Computed values

hexagonal BaPdSb [No. 194] | DFT (r2SCAN) | calculated band gap Eg: 0.0 eV